{"formula": "ZnO–SiO2–Ga2O3 glass (52.3 mol% ZnO, 34.1 mol% SiO2, 13.6 mol% Ga2O3)", "xc": "r2SCAN+rVV10", "remark": "a learned potential made the glass; this method failed its lab check; its conductivities tend to be low", "thermal conductivity at 300 K from Allen-Feldman theory [W/m·K]": 0.695, "heat diffusivity at 300 K [mm²/s]": 0.298}
{"formula": "In2O3–SiO2 glass (72.4 mol% In2O3, 27.6 mol% SiO2)", "xc": "r2SCAN+rVV10", "remark": "a learned potential made the glass; this method failed its lab check; its conductivities tend to be low", "thermal conductivity at 300 K from Allen-Feldman theory [W/m·K]": 0.715, "heat diffusivity at 300 K [mm²/s]": 0.297}
{"formula": "SnO2–ZnO–Al2O3 glass (68.9 mol% SnO2, 21.9 mol% ZnO, 9.3 mol% Al2O3)", "xc": "r2SCAN+rVV10", "remark": "a learned potential made the glass; this method failed its lab check; its conductivities tend to be low", "thermal conductivity at 300 K from Allen-Feldman theory [W/m·K]": 0.821, "heat diffusivity at 300 K [mm²/s]": 0.326}
{"formula": "ZrO2–Al2O3 glass (69.3 mol% ZrO2, 30.7 mol% Al2O3)", "xc": "r2SCAN+rVV10", "remark": "a learned potential made the glass; this method failed its lab check; its conductivities tend to be low", "thermal conductivity at 300 K from Allen-Feldman theory [W/m·K]": 1.11, "heat diffusivity at 300 K [mm²/s]": 0.440}